First-principles data

We ran r2SCAN on HSE06 geometries on C_B–V_N in boron nitride (BN) (F-43m, no. 216) (charge +1, spin 1/2, about C3v symmetry, nucleus: B with 4 N at 1.56 Å, 3.7 Å from the atom with the most spin, mean of 3 alike) (remark: in a test radical the isotropic part was over 25% off the all-electron value) and found that its isotropic ¹¹B hyperfine coupling a is 3.51 MHz and its axial ¹¹B hyperfine coupling b (A∥ = a + 2b) is 0.62 MHz.